DFT results

Within r2SCAN+rVV10, the reaction Ge-S + HBr → Ge-Br + H-S of one molecule with one Ge-S bond in a-GeS2 (at one 2.14 Å bond picked for a low product, with the attacked Ge bonded to 3 S, and the leaving S to 2 Ge at an angle of 104° to the bond, in the product) (remark: a learned potential made the glass; the molecule splits at another bond first; the attacked bond doesn't fully break) is found to have a Bader charge on the attacked Ge atom of 1.41 e, a Bader charge q(S) of the leaving atom of -0.36 e, a Bader charge q of the Br from the incoming molecule of -0.38 e and a q_Bader(transferred H) of 0.10 e.
The reaction Ge-Se + H2 → Ge-H + H-Se of one molecule with one Ge-Se bond in a-GeSe2 (at one 2.38 Å bond picked as typical, with the attacked Ge bonded to 4 Se, and the leaving Se to 2 Ge at an angle of 80° to the bond, at the transition state) was studied in r2SCAN+rVV10 (remark: a learned potential made the glass; other bonds change too), where its Bader charge on the attacked Ge atom equals 0.98 e, its Bader charge q(Se) of the leaving atom equals -0.51 e, its AIM charge on the attacking hydrogen atom from the reactant molecule equals -0.19 e and its q_Bader(transferred H) equals 0.13 e.